Compound	Symmetry	Case	Functional	Remark	Result	experimental value
HfAg2In	Fm-3m	-	WC	doubtful: it includes the strain energy of another functional's geometry	ΔEf -0.08 eV per atom	-
KHgBiF₆	No. 174	-	GW (G₀W₀@HSE06)	-	calculated smallest valence-to-conduction band gap at the same k-point 6.509 eV	-
TiAuAl	No. 216	-	DFT (PBEsol)	-	volume 18.4 Å³/atom	-
Ge₃Sb₂SeTe₅	No. 160	-	HSE03	-	electronic density of states near the Fermi level (within about 0.4 eV) 0.247 states/eV per atom	-
tin dioxide (SnO₂)	No. 61	-	hybrid DFT (HSE06)	-	calculated energy band gap 2.53 eV	SnO2 (phase not stated): band gap = 3.6 eV (bulk, approximate)
In2SSeTe	P21/m	on the lattice of Sb2SSeTe	r2SCAN+D3(BJ)	-	mean NN distance 2.635 Å; average distance from the In site to its first coordination shell 2.841 Å	-
L10 titanium aluminide	-	+3.6% shear strain between [001] and [110]	DFT (LDA)	without LO-TO splitting	highest optical phonon frequency at Γ 330 1/cm	-
W₈Al₃B	No. 89	-	hybrid DFT (HSE06)	-	ΔEf 0.14 eV per atom	-